Simulation summary

reactant complex of the gas-phase abstraction Cu(iPr-amd) + H → Cu(CH3CH(CH3)NC(CH3)NC(CH3)CH3) + H2, doublet; iPr-amd: N,N'-diisopropylacetamidinate by r²SCAN-D4//ωB97X-D3(BJ) (remark: not checked against measurements) -> H$_{rel}$ (298 K, separated reactants as zero) -227.0 kJ mol⁻¹
the reaction SiHCH3* → CH3* + SiH* on Si-terminated MnP-type RhSi(011) (axes b < a < c) by rev-vdW-DF2 (remark: this method missed its lab check) -> forward activation barrier from the adsorbed reactant 0.89 eV
gas-phase dissociation SnH(vinyl) → Sn(vinyl) + H by CCSD(T)//ωB97X-D3(BJ) (remark: not checked against measurements) -> dissociation energy at 0 K 2.62 eV
c-silicon, $\mathrm{Ge_{Si}}$-$\mathrm{H_{i}}$ pair, spin state with total moment 1 μB for defect charge 0 and 0 μB for defect charge -1, metastable form of the defect at charge 0 by HSE (remark: one charge is never the lowest (negative U); such values missed their lab check) -> lattice relaxation energy in charge state 0, starting from the relaxed structure of charge state -1 0.13 eV, S$_{HR}$ in charge state 0, from the geometry of charge state -1 6.9, effective phonon frequency ħΩ for charge state 0 in the 0/-1 configuration coordinate diagram 18 meV, lattice relaxation energy in charge state -1, starting from the relaxed structure of charge state 0 0.15 eV, S$_{HR}$ in charge state -1, from the geometry of charge state 0 7.6, effective phonon frequency ħΩ for charge state -1 in the 0/-1 configuration coordinate diagram 19 meV
Zr + Cd system (two neutral atoms in free space), lowest-lying state found, unrestricted orbitals by scalar-relativistic ωB97M-V (remark: unlike r2SCAN's) -> number of unpaired electrons (n$_{α}$ − n$_{β}$) at r = 0.5 Å 4, number of unpaired electrons (n$_{α}$ − n$_{β}$) at r = 2.8 Å 2
amorphous SiO$_{2}$ surface bearing 4.1 OH groups per nm², reaction O-H* + O-Si(nPr)Cl2* → (O)2Si(nPr)Cl* + HCl (later ligand exchange; following O-H* + Si(nPr)Cl3 → O-Si(nPr)Cl2* + HCl; the grafted Si is bonded to one O of the surface), 1.45 nm² simulation cell by transition-state theory on rev-vdW-DF2//r²SCAN+rVV10 (remark: r2SCAN+rVV10 missed its lab check on barriers; a higher saddle may lie on the way; one patch of a glass that a learned potential made) -> log10 of the rate coefficient for crossing the barrier, in s⁻¹, at 100 °C -3.8, log10 of the rate coefficient for crossing the barrier, in s⁻¹, at 200 °C -0.6, log10 of the rate coefficient for crossing the barrier, in s⁻¹, at 300 °C 1.5, log10 of the rate coefficient for crossing the barrier, in s⁻¹, at 400 °C 3.0
the reaction MoCpCl* → Mo(Cp)* + Cl* on Mo(110) by r²SCAN+rVV10//rev-vdW-DF2 (remark: the same calculation in rev-vdW-DF2 missed its lab check) -> forward activation barrier from the adsorbed reactant 0.40 eV
polar orthorhombic (Pca21) Hf0.5Zr0.5O2 with La on 6.25% of the cation sites and compensating vacancies on 1.56% of the O sites, (001) film at -1% biaxial strain, one quasi-random Hf15Zr15La2O63 cell, uniform polarization reversal through the tetragonal structure by r²SCAN (remark: not checked against measurements; the tetragonal structure is distorted) -> ferroelectric switching barrier 59.9 meV per formula unit, E$_{reversed}$ − E$_{initial}$ (dopants fixed in place) 43.6 meV per formula unit, P$_{s}$ = ΔP/2 along the c axis 47.8 μC/cm2
stepped 4H-SiC(0001) surface with bilayer steps, H-terminated except at the reaction site, reaction SiH3* + H* → SiH2* + H2(g) (elimination from an adsorbed fragment; the group's H leaves with the other site's H, and its Si atom bonds to that site) at an atom of a step's edge and the lower terrace's nearest (C-SiH3 and Si-H), 2.62 nm² simulation cell by r²SCAN+rVV10 (remark: not checked against measurements) -> reaction energy including product desorption 0.72 eV, reaction energy to the adsorbed products, before desorption 0.69 eV, energy required to desorb the gaseous product 0.03 eV
gaseous SnHMe, name: hydrido(methyl)tin by ωB97M-V//ωB97X-D3(BJ) -> multiplicity of the electronic ground state 1
H$_{2}$S on the bare GaP(110) surface, molecularly adsorbed at 0.80 per nm² by ωB97M-V//r²SCAN+rVV10 (remark: the same calculation in r2SCAN+rVV10 missed its lab check) -> ΔE$_{ads}$ (negative means binding) -0.81 eV
gas-phase dissociative ionization e⁻ + W(O)Me2 → WMe2 + O⁺ + 2 e⁻ by B2GP-PLYP-D3(BJ)//ωB97X-D3(BJ) (remark: not checked against measurements; a ground state's spin is unsure) -> thermodynamic energy threshold E$_{thr}$ at 0 K 21.51 eV
a-InGaZnO$_{4}$ cooled at a rate of 3 × 10¹² K/s, nearest metal to an H on metal at an O vacancy holding two H (charge 0) by HSE06 on r²SCAN geometries (remark: such values missed their lab check; a learned potential made the glass; some sites include a lasting rearrangement of the glass) -> gallium-71 quadrupolar coupling magnitude C_Q averaged across 5 sites where the atom is gallium 21.4 MHz, lowest absolute value of e²qQ/h (C_Q) for ⁷¹Ga among 5 such sites occupied by gallium 13.1 MHz, maximum absolute ⁷¹Ga quadrupolar coupling constant C_Q among 5 sites where that atom is Ga 33.7 MHz, standard deviation (1σ) of the magnitude of the ⁷¹Ga quadrupolar coupling constant C_Q over 5 sites where that atom is Ga 8.4 MHz
B20 CoSi (P213), r2SCAN structure by LAK + Boltzmann transport with a constant mean free path (remark: the same calculation in r2SCAN missed its lab check; may not be converged) -> normal Hall coefficient at 295 K (low field, negative for n-type conduction) -29.3 ×10⁻¹⁰ m³/C
interstitial H near the interface of h-BN on monolayer MoS2, 0.5 Å into the h-BN from interface 1, bonded to 1 N at charge +1, bonded to 1 S at charge -1 by HISS (remark: one site in one model; shallow levels aren't counted) -> stable charge state across the band gap of monolayer MoS$_{2}$ 1 e
defect-free O site near the all-amorphous interface of HfO$_{2}$ on In$_{3}$GaZn$_{2}$O$_{8}$, 2.0 Å into the amorphous HfO2 from interface 1, total charge +1, reaction: O-H → H on another O, sought towards the channel's middle by r²SCAN (remark: one path at one site in one model; the end differs between HSE06 and r2SCAN; only H's modes are counted, with one too many at the saddle; not checked against measurements) -> ZPE correction to the forward barrier (H) -0.005 eV, ZPE correction to the forward barrier (D) -0.003 eV, zero-point shift of the backward barrier, protium -0.011 eV, zero-point contribution to the barrier of the back reaction with deuterium -0.008 eV, change in reaction energy due to zero-point energy, for hydrogen 0.006 eV, ZPE(final state) − ZPE(initial state), D isotope 0.004 eV
gas-phase reaction Cd(OiPr)2 → Cd(OiPr) + OiPr by CCSD(T)//PBE0-D3(BJ) (remark: not checked against measurements) -> bond dissociation energy at 298 K (as an enthalpy) 300.3 kJ mol⁻¹
decomposition of chemisorbed or physisorbed AlCl3 to surface-bound AlCl2 and Cl on Al/Ni-terminated NiAl(110) by harmonic transition-state theory on optB88-vdW//rev-vdW-DF2 (remark: the same calculation in rev-vdW-DF2 missed its lab check on barriers) -> base-10 logarithm of the forward reaction rate constant in s⁻¹ at 200 °C 8.5, base-10 logarithm of the forward reaction rate constant in s⁻¹ at 300 °C 9.3, base-10 logarithm of the forward reaction rate constant in s⁻¹ at 400 °C 9.8, log10 of the reverse reaction rate per site in s⁻¹ at unit coverages and 300 °C 11.7, log10 of the reaction probability per gas-surface collision at 300 °C 0.0
CHOH(a) → COH(a) + H(a) on the Rh(111) facet by r²SCAN+rVV10//rev-vdW-DF2 (remark: the same calculation in rev-vdW-DF2 missed its lab check; the slab's lower magnetic state isn't used; the top lies below the separated reactants or products) -> forward activation barrier from the adsorbed reactant -0.04 eV
Cl-covered Ge(111), reaction GeH2(g) + Cl* → GeH2Cl* (insertion in a surface bond) at a surface Ge atom, 1.25 nm² simulation cell by HSE06-D3(BJ)//r²SCAN+rVV10 (remark: not checked against measurements; other bonds change too) -> ΔE$_{ads}$ before reaction (negative if bound) -0.97 eV, energy of reaction, from isolated reactants to product -2.39 eV
gaseous HfCp(NH2), name: amido(cyclopentadienyl)hafnium by ωB97M-V without VV10//ωB97X-D3(BJ) (remark: not checked against measurements; spin-contaminated) -> mean static electronic polarisability 18.3 Å^3
hexagonal gallium nitride, $\mathrm{F_{N}}$-$\mathrm{Ge_{Ga}}$ pair, charge +1, atom: N with 3 Ga at 1.94 to 1.97 Å and 1 Ge at 1.98 Å, 2.0 Å from the defect by HSE06 ΔSCF on r²SCAN geometries (remark: such values missed their lab check) -> N 1s binding energy shift with respect to the pristine bulk 0.35 eV
[Fe(H$_{2}$O)$_{6}$]³⁺ + C$_{5}$H$_{8}$NO$_{2}$⁻ ⇌ [Fe(C$_{5}$H$_{9}$NO$_{2}$)(OH)(H$_{2}$O)$_{4}$]²⁺ + H$_{2}$O in water, ligand, in any protonation state: L-prolinate by LC-ωPBE-D3(BJ)/SMD//B3LYP-D4 with no outer waters (remark: the same calculation in ωB97M-V/SMD missed its lab check; the method's mean absolute error on like measurements is 8.8 log units) -> log10 K$_{assoc}$ at T = 25 °C 27.0
AlB2-type scandium diboride by r²SCAN+rVV10//rev-vdW-DF2 (remark: not checked against measurements; counts from a magnetic state of an element, which rev-vdW-DF2 finds nonmagnetic) -> Gibbs formation energy at 200 °C, harmonic phonons -0.918 eV atom⁻¹, Gibbs formation energy at 300 °C, harmonic phonons -0.914 eV atom⁻¹, Gibbs formation energy at 400 °C, harmonic phonons -0.911 eV atom⁻¹